r2SCAN+rVV10 run on hydroxylated monoclinic ZrO₂(1̄11) with 4.5 bridging OH nm⁻², tricarbonyl(trimethylenemethane)ruthenium adsorbed on a full inhibitor layer of bis(dimethylamino)dimethylsilane (bound by SiMe2(NMe2)2 + H* → SiC4H12N* + C2H7N; 2.3 per nm²), less one molecule per cell,, 1.33 nm² supercell finished: shortest O–Zr distance between the molecule and the surface (O in the molecule, Zr in the surface) = 2.64 angstrom, height of the precursor's Ru relative to the undisturbed layer's topmost non-H atom = 0.1 angstrom, net Bader charge on the adsorbed molecule = -0.01 e